First-principles data

[optB88-vdW//r2SCAN+rVV10] bare Mo(110) surface, reaction [O]* + Mo(cht)(CO)3 → [O]Mo(cht)(CO)2* + CO (Mo(cht)(CO)3 = tricarbonyl(cycloheptatriene)molybdenum) at a full inhibitor layer of acetic acid (bound by AcOH → C2H3O* + O* + ½ H2; 3.9 per nm²), 1.54 nm² cell (remark: not checked against measurements; a spectator ligand has slipped on or left its metal): reaction energy to the adsorbed products, relative to the separated reactants = -0.04 eV
[transition-state theory on r2SCAN+rVV10] bare W(110) surface, reaction AlMe3 → AlMe2* + Me* (AlMe3 = trimethylaluminium) at a full inhibitor layer of butanethiol (bound by BuSH → C4H9S* + ½ H2; 6.1 per nm²), less one molecule per cell,, 1.48 nm² cell, gas at 10 Pa (remark: not checked against measurements; from a constrained structure, not a true saddle; the inhibitors move aside, over an unknown barrier; the reference layer relaxed to a lower form; the top may be a constrained point on the way into the layer; with estimated vibrations): log10 of the prefactor of the reaction from the adsorbed state in s⁻¹ at 250 °C = 12.1
[transition-state theory on ωB97M-V//r2SCAN+rVV10] amorphous HfO2 film surface with an areal OH density of 6.7/nm², reaction O-H* + acetone → O-(acetone·H)*, 1.19 nm² cell, gas at 10 Pa (remark: r2SCAN+rVV10 missed its lab check on sticking probabilities; a lower path may exist; includes a surface proton's move; one patch of a glass that a learned potential made; the product can fall back, so it assumes a further step that takes 1 s; with estimated vibrations): log10 of the site-normalised net rate (s⁻¹) at 150 °C, parallel reactions not considered = -10.9, log10 of the site-normalised net rate (s⁻¹) at 250 °C, parallel reactions not considered = -11.7, log10 of the site-normalised net rate (s⁻¹) at 350 °C, parallel reactions not considered = -12.3, log10 of the site-normalised net rate (s⁻¹) at 450 °C, parallel reactions not considered = -12.7
[RPBE//r2SCAN+rVV10] disordered RuO2 layer on Ru(0001), with 3.8 OH per nm² (a model of ruthenium's native oxide), trimethylaluminium adsorbed, 1.57 nm² cell (remark: not checked against measurements; a lower, reacted state exists; includes a change of the surface's moments; includes a rearrangement of the surface; its electronic state is in doubt; one patch of a glass that a learned potential made): E_ads of the molecule (negative = bound) = -0.36 eV
[r2SCAN+rVV10] amorphous Al2O3 film surface with an areal OH density of 7.2/nm², MoCl5 adsorbed on a full inhibitor layer of (dimethylamino)dimethyl(3,3,3-trifluoropropyl)silane (bound by SiMe2(C2H4CF3)(NMe2) + H* → SiC5H10F3* + C2H7N; 1.8 per nm²), 1.11 nm² cell (remark: not checked against measurements; one patch of a glass that a learned potential made; the slab has a lower form): E_ads of the molecule (negative = bound) = -0.85 eV
[transition-state theory on rev-vdW-DF2//r2SCAN+rVV10] bare Ir(111), MoO2Cl2 adsorbed on a full inhibitor layer of butanethiol (bound by BuSH → C4H9S* + ½ H2; 5.7 per nm²), 1.59 nm² cell, gas at 10 Pa (remark: not checked against measurements; with estimated vibrations): base-10 logarithm of the equilibrium fractional coverage of the intact adsorbate at 400 °C, without reactions = -9.6
[r2SCAN+rVV10] clean (100)-oriented TiN surface, reaction RuCpEt(CO)2 → C9H9O2Ru* + H* (by C-H scission, with the H going to the surface's N; RuCpEt(CO)2 = dicarbonyl(cyclopentadienyl)(ethyl)ruthenium), 1.16 nm² cell (remark: not checked against measurements): reaction energy to the adsorbed products, relative to the separated reactants = -0.49 eV
[transition-state theory on optB88-vdW//r2SCAN+rVV10] hydroxylated monoclinic ZrO2(-111) with 4.5 bridging OH nm⁻², reaction MoCl5 → MoCl4* + Cl* at a full inhibitor layer of ethanol (bound by EtOH + OH* → C2H5O* + H2O; 4.5 per nm²), less one molecule per cell,, 1.33 nm² cell, gas at 10 Pa (remark: not checked against measurements; from a constrained structure, not a true saddle; in the adsorbed product the ligand only bridges to the surface; no saddle was found; other bonds change too; the product can fall back, so it assumes a further step that takes 1 s; with estimated vibrations): log10 of the site-normalised net rate (s⁻¹) at 250 °C, parallel reactions not considered = 4.1, log10 of the site-normalised net rate (s⁻¹) at 400 °C, parallel reactions not considered = 4.1, log10 of the site-normalised net rate (s⁻¹) at 550 °C, parallel reactions not considered = 1.9
[transition-state theory on r2SCAN+rVV10] amorphous TiO2 with 4.1 OH/nm² after CpRu(CO)2Et reacts as O-H* + RuCpEt(CO)2 → O-Ru(C5H5)(CO)2* + C2H6, reaction Ru(C5H5)(CO)2* + H2 → RuH(CO)2* + CpH, 1.46 nm² cell, gas at 10 Pa (remark: not checked against measurements; one patch of a glass that a learned potential made; with estimated vibrations): log10 of the site-normalised net rate (s⁻¹) at 150 °C, parallel reactions not considered = -22.6, log10 of the site-normalised net rate (s⁻¹) at 250 °C, parallel reactions not considered = -17.7, log10 of the site-normalised net rate (s⁻¹) at 350 °C, parallel reactions not considered = -14.3, log10 of the site-normalised net rate (s⁻¹) at 450 °C, parallel reactions not considered = -11.8
[r2SCAN+rVV10] bare Co(0001) surface, bis(cyclopentadienyl)cobalt adsorbed on a full inhibitor layer of butanethiol (bound by BuSH → C4H9S* + ½ H2; 6.1 per nm²), less one molecule per cell,, 1.47 nm² cell: min. d(H···H) between adsorbate and inhibitor = 2.26 Å, vertical distance of the precursor's Co above the undisturbed layer's highest heavy atom = 2.0 Å, net molecular charge in the adsorbed state (Bader partitioning) = 0.06 e
[transition-state theory on r2SCAN+rVV10] (0001) surface of wurtzite CoO bearing 5.7 bridging OH groups per square nanometre, representing cobalt native oxide, reaction O-H* + HfCp2Me2 → O-Hf(C5H5)Me2* + CpH (HfCp2Me2 = bis(cyclopentadienyl)dimethylhafnium), 1.40 nm² cell, gas at 10 Pa (remark: this method missed its lab check on sticking probabilities; a lower path may exist; with estimated vibrations): log10 of the site-normalised net rate (s⁻¹) at 150 °C, parallel reactions not considered = -2.4, log10 of the site-normalised net rate (s⁻¹) at 250 °C, parallel reactions not considered = -2.2, log10 of the site-normalised net rate (s⁻¹) at 350 °C, parallel reactions not considered = -2.0, log10 of the site-normalised net rate (s⁻¹) at 450 °C, parallel reactions not considered = -1.9
[transition-state theory on HSE06-D3(BJ)//r2SCAN+rVV10] OH-passivated 4H-SiC(0001) (one Si–OH bond per topmost Si), reaction O-H* + RuCp2 → O-Ru(C5H5)* + CpH (RuCp2 = bis(cyclopentadienyl)ruthenium), 0.98 nm² cell, gas at 10 Pa (remark: r2SCAN+rVV10 missed its lab check on sticking probabilities; a lower path may exist; on the hexagonally stacked one of this polytype's two terraces): Arrhenius parameter Ea for the rate constant from the adsorbed state at 250 °C = 3.03 eV, log10 of the surface reaction rate constant relative to the adsorbed state, k in s⁻¹, T = 250 °C = -16.8, log10 of the back-reaction rate constant in s⁻¹ at 250 °C = -1.4, log10 of the reactive sticking probability at 250 °C = -28.4
[transition-state theory on HSE06-D3(BJ)//r2SCAN+rVV10] amorphous SiO2 film surface with an areal OH density of 4.1/nm², tricarbonyl(trimethylenemethane)ruthenium adsorbed on a full inhibitor layer of (dimethylamino)dimethyl(octyl)silane (bound by SiMe2(nOct)(NMe2) + H* → SiC10H23* + C2H7N; 2.8 per nm²), less one molecule per cell,, 1.45 nm² cell (remark: not checked against measurements; one patch of a glass that a learned potential made; the reference layer relaxed to a lower form; the slab has a lower form; with estimated vibrations): Arrhenius E_des for intact molecular desorption at 250 °C = 0.55 eV, common logarithm of k_des in s⁻¹ for the molecularly adsorbed species leaving intact at 150 °C = 11.0, common logarithm of k_des in s⁻¹ for the molecularly adsorbed species leaving intact at 250 °C = 12.3, common logarithm of k_des in s⁻¹ for the molecularly adsorbed species leaving intact at 350 °C = 13.1
[HSE06-D3(BJ)//r2SCAN+rVV10] hydroxylated wurtzite ZnO(0001), with 5.6 bridging OH per nm², reaction [C6H6N]* + Hf(NMe2)4 → NMe2* + [C6H6N]Hf(NMe2)3 (Hf(NMe2)4 = tetrakis(dimethylamido)hafnium) at a full inhibitor layer of aniline (bound by aniline + OH* → C6H6N* + H2O; 4.9 per nm²), less one molecule per cell,, 1.44 nm² cell (remark: not checked against measurements; a surface atom is drawn up, over an unknown barrier; in the adsorbed product the ligand only bridges to the surface; other bonds change too; the polar slab has an unscreened field): reaction energy to the adsorbed products, relative to the separated reactants = 1.51 eV
[transition-state theory on rev-vdW-DF2//r2SCAN+rVV10] β-Si3N4(0001) with 6.0 OH and 6.0 NH per nm², carrying the product of Mo(cht)(CO)3 → Mo(cht)(CO)2* + CO, reaction Mo(cht)(CO)2* + H2 → Mo(cht)(CO)2(H2) (which leaves the surface), 1.50 nm² cell, gas at 10 Pa (remark: not checked against measurements; the precursor's own reaction is doubtful; the slab has a lower form): log10 of the site-normalised net rate (s⁻¹) at 150 °C, parallel reactions not considered = -4.0, log10 of the site-normalised net rate (s⁻¹) at 250 °C, parallel reactions not considered = -2.6, log10 of the site-normalised net rate (s⁻¹) at 350 °C, parallel reactions not considered = -1.5, log10 of the site-normalised net rate (s⁻¹) at 450 °C, parallel reactions not considered = -0.8
[transition-state theory on optB88-vdW//r2SCAN+rVV10] bare Ru(0001), reaction RuCp2 → C10H9Ru* + H* (by C-H scission; RuCp2 = bis(cyclopentadienyl)ruthenium) at a full inhibitor layer of bis(dimethylamino)dimethylsilane (bound by SiMe2(NMe2)2 → SiC6H17N2* + ½ H2; 1.9 per nm²), less one molecule per cell,, 1.57 nm² cell, gas at 10 Pa (remark: not checked against measurements; from a constrained structure, not a true saddle; the top may be a constrained point on the way into the layer; with estimated vibrations): log10 of the surface reaction rate constant relative to the adsorbed state, k in s⁻¹, T = 250 °C = 7.9, log10 of the back-reaction rate constant in s⁻¹ at 250 °C = 4.2
[r2SCAN+rVV10] bare Cu(111) surface, reaction Hf(NMe2)4 → Hf(NMe2)3* + NMe2* (Hf(NMe2)4 = tetrakis(dimethylamido)hafnium) at a full inhibitor layer of 1,3-diisopropylimidazol-2-ylidene (bound by IiPr → IiPr*; 1.3 per nm²), 1.48 nm² cell (remark: not checked against measurements; the inhibitors move aside, over an unknown barrier): reaction energy to the adsorbed products, relative to the separated reactants = 0.62 eV
[transition-state theory on optB88-vdW//r2SCAN+rVV10] amorphous MoO3 with 4.1 OH per nm² (a model of molybdenum's native oxide), carrying the product of MoOCl4 → MoOCl3* + Cl*, reaction MoOCl3* + H2 → MoHCl3(OH)*, 1.46 nm² cell, gas at 10 Pa (remark: not checked against measurements; one patch of a glass that a learned potential made; the precursor's own reaction is doubtful; with estimated vibrations): log10 of the surface reaction rate constant relative to the adsorbed state, k in s⁻¹, T = 250 °C = -12.9
[transition-state theory on optB88-vdW//r2SCAN+rVV10] amorphous WO3 with 4.1 OH per nm² (a model of tungsten's native oxide), carrying the product of Mo(PhEt)2 → Mo(PhEt)* + PhEt, reaction Mo(PhEt)* + H2 → MoH(PhEt·H)*, 1.46 nm² cell, gas at 10 Pa (remark: not checked against measurements; a higher saddle may lie on the way; a lower path may exist; one patch of a glass that a learned potential made; the precursor's own reaction is doubtful; with estimated vibrations): log10 of the surface reaction rate constant relative to the adsorbed state, k in s⁻¹, T = 250 °C = 6.9
[r2SCAN+rVV10] hydroxylated rutile SnO2(110) (4.7 terminal and 4.7 bridging OH per nm²), reaction O-[C3H9Si]* + MoO2Cl2 → O-MoOCl2(O[C3H9Si])* at a full inhibitor layer of (dimethylamino)trimethylsilane (bound by SiMe3(NMe2) + H* → SiC3H9* + C2H7N; 2.3 per nm²), less one molecule per cell,, 1.29 nm² cell (remark: not checked against measurements; sensitive to the slab's thickness): reaction energy to the adsorbed products, relative to the separated reactants = -0.88 eV
[transition-state theory on optB88-vdW//r2SCAN+rVV10] clean (110)-oriented NiAl surface, reaction [C4H9S]* + MoO2Cl2 → Cl* + [C4H9S]MoO2Cl at a full inhibitor layer of butanethiol (bound by BuSH → C4H9S* + ½ H2; 6.5 per nm²), 0.92 nm² cell, gas at 10 Pa (remark: not checked against measurements; a lower path may exist; an inhibitor lifts off the surface, over an unknown barrier; from a constrained structure, not a true saddle; includes a rearrangement of the surface; the top may be a constrained point on the way into the layer; with estimated vibrations): log10 of the site-normalised net rate (s⁻¹) at 250 °C, parallel reactions not considered = -10.3, log10 of the site-normalised net rate (s⁻¹) at 400 °C, parallel reactions not considered = -8.3, log10 of the site-normalised net rate (s⁻¹) at 550 °C, parallel reactions not considered = -7.0
[rev-vdW-DF2//r2SCAN+rVV10] hydroxylated hexagonal La2O3(0001) slab with a surface OH concentration of 10.0 nm⁻², reaction O-H* + Ru(tmm)(CO)3 → O-Ru(CO)3(tmm·H)* (Ru(tmm)(CO)3 = tricarbonyl(trimethylenemethane)ruthenium), 1.20 nm² cell (remark: r2SCAN+rVV10 missed its lab check on barriers; includes a rearrangement of the surface; the saddle may be that of another motion; the slab has a lower form; the surface has many forms, and lower ones may exist): activation barrier from the adsorbed state = 0.95 eV
[transition-state theory on optB88-vdW//r2SCAN+rVV10 (no better than guessing on published processes)] Ru(0001), with a full layer of H in fcc hollows versus amorphous SiO2 with 4.1 OH per nm², initial uptake of bis(cyclopentadienyl)ruthenium with no inhibitor, precursor at 10 Pa (remark: r2SCAN+rVV10 missed its lab check on sticking probabilities; first steps on ideal surfaces, not a film's selectivity; one patch of a glass that a learned potential made; the slab has a lower form; this approach missed its lab check on selectivity; uptake on H-covered Ru may be too high): decimal logarithm of the uptake-rate ratio H-covered Ru : SiO2 at 150 °C = 0.5, decimal logarithm of the uptake-rate ratio H-covered Ru : SiO2 at 250 °C = -0.4, decimal logarithm of the uptake-rate ratio H-covered Ru : SiO2 at 350 °C = -1.0